First-principles data

| formula | system | method | remark | result |
|---|---|---|---|---|
| InGaZnO4 in the amorphous state | Ga atom (bonded to 5 O; 2.55 Å from the defect) at interstitial H (charge -1; as a hydroxyl; nearest metals Ga at 2.6 Å, Zn at 2.6 Å, Zn at 2.8 Å, In at 2.9 Å and In at 3.1 Å) | HSE06 on r2SCAN geometries | such values missed their lab check; a learned potential made the glass; metals trap two of the electrons, and in HSE06 such forms are almost never as stable as charge +1 | C_Q(⁷¹Ga) -15.9 MHz |
| amorphous InGaO_x (In/Ga = 1/5) | Ga atom (bonded to 4 O; to 5 O without the defect; 2.53 Å from the defect) at an O vacancy (charge 0; the missing O was bonded to 2 In and 2 Ga; nearest metals In at 2.0 Å, In at 2.0 Å, Ga at 2.1 Å, Ga at 2.5 Å and Ga at 3.1 Å) | HSE06 on r2SCAN geometries | such values missed their lab check; a learned potential made the glass | C_Q(⁷¹Ga) 25.6 MHz |
| a-InGaZnO (In:Ga:Zn = 3:2:1) | Ga atom (bonded to 6 O at 1.94 to 2.06 Å), defect-free, quenched sample 2 | r2SCAN with semicore states | such values missed their lab check; a learned potential made the glass | C_Q(⁷¹Ga) 7.5 MHz |
| amorphous InGaO_x (In/Ga = 1/1) | Ga atom (neighbours O at 1.89, 1.90, 1.92 and 2.05 Å; H at 1.71 Å; nearest metal Ga at 3.09 Å; 1.71 Å from the defect) at interstitial H (charge -1; as H on metal; nearest metals Ga at 1.7 Å, In at 2.0 Å, Ga at 3.3 Å, In at 3.3 Å and In at 3.4 Å) | r2SCAN meta-GGA | such values missed their lab check; a learned potential made the glass; usually not the lowest form at this charge | C_Q(⁷¹Ga) 17.8 MHz; electric field gradient asymmetry parameter 0.62 |
| Ga2O3 in the amorphous state | Ga atom (bonded to 5 O; 3.48 Å from the defect) at an O vacancy holding two H (charge +2; as one H on metal and a hydroxyl; the missing O was bonded to 3 Ga; nearest metals Ga at 1.8 Å, Ga at 1.9 Å, Ga at 2.4 Å, Ga at 3.1 Å and Ga at 3.5 Å) | r2SCAN meta-GGA | such values missed their lab check; a learned potential made the glass | C_Q(⁷¹Ga) -16.6 MHz; electric field gradient asymmetry parameter 0.20 |
| a-InGaZnO (In:Ga:Zn = 2:2:1) | Ga atom (bonded to 5 O; to 4 O without the defect; 2.58 Å from the defect) at interstitial H (charge -1; as a hydroxyl; nearest metals Ga at 2.4 Å, Zn at 2.4 Å, Ga at 2.6 Å, In at 2.8 Å and Zn at 2.9 Å) | r2SCAN meta-GGA | such values missed their lab check; a learned potential made the glass; it may ionize in a larger cell; metals trap two of the electrons, and in HSE06 such forms are almost never as stable as charge +1 | C_Q(⁷¹Ga) -20.0 MHz; electric field gradient asymmetry parameter 0.31 |
| a-InGaZnO (In:Ga:Zn = 1:3:2) | Ga atom (bonded to 4 O; 2.72 Å from the defect) at interstitial H (charge -1; as H on metal; nearest metals In at 1.8 Å, Ga at 2.7 Å, Ga at 2.7 Å, Zn at 2.8 Å and Zn at 2.9 Å) | LAK on r2SCAN geometries | such values missed their lab check; a learned potential made the glass; usually not the lowest form at this charge | C_Q(⁷¹Ga) -18.6 MHz |
| amorphous InGaO_x (In/Ga = 1/2) | Ga atom (bonded to 6 O at 1.90 to 2.33 Å), defect-free, quenched sample 2 | HSE06 on r2SCAN geometries | such values missed their lab check; a learned potential made the glass | C_Q(⁷¹Ga) 31.5 MHz |
| amorphous GaZnO_x (Ga/Zn = 1/1) | Ga atom (bonded to 4 O at 1.80 to 1.87 Å), defect-free, quenched sample 1 | LAK on r2SCAN geometries | such values missed their lab check; a learned potential made the glass | C_Q(⁷¹Ga) 16.4 MHz |
| a-InGaZnO (In:Ga:Zn = 1:1:2) | Ga atom (bonded to 5 O at 1.90 to 2.04 Å), defect-free, quenched sample 4 | LAK on r2SCAN geometries | such values missed their lab check; a learned potential made the glass | C_Q(⁷¹Ga) -11.4 MHz |
| a-InGaZnO (In:Ga:Zn = 5:1:6) | Ga atom (bonded to 4 O; 3.99 Å from the defect) at an O vacancy (charge +2; the missing O was bonded to 2 In and 2 Zn; nearest metals Zn at 1.9 Å, In at 2.2 Å, In at 2.3 Å, Zn at 2.6 Å and Ga at 3.2 Å) | LAK on r2SCAN geometries | such values missed their lab check; a learned potential made the glass | C_Q(⁷¹Ga) 18.6 MHz |
| a-InGaZnO (In:Ga:Zn = 1:2:1) | Ga atom (bonded to 4 O; 3.16 Å from the defect) at an O vacancy holding one H (charge -1; as H on metal; the missing O was bonded to 1 In, 1 Ga and 1 Zn; nearest metals In at 2.0 Å, Zn at 2.1 Å, Ga at 2.6 Å, Ga at 3.2 Å and Zn at 3.5 Å) | r2SCAN meta-GGA | such values missed their lab check; a learned potential made the glass; metals trap two of the electrons, and in HSE06 such forms are almost never as stable as charge +1; includes a lasting rearrangement of the glass; the sign means little, as η is near 1 | C_Q(⁷¹Ga) -22.1 MHz; electric field gradient asymmetry parameter 0.93 |
| amorphous GaZnO_x (Ga/Zn = 5/1) | Ga atom (bonded to 4 O; to 5 O without the defect; 2.55 Å from the defect) at interstitial H (charge -1; as H on metal; nearest metals Ga at 1.6 Å, Ga at 2.5 Å, Ga at 2.8 Å, Ga at 3.0 Å and Ga at 3.3 Å) | r2SCAN meta-GGA | such values missed their lab check; a learned potential made the glass; usually not the lowest form at this charge | C_Q(⁷¹Ga) -27.7 MHz; electric field gradient asymmetry parameter 0.43 |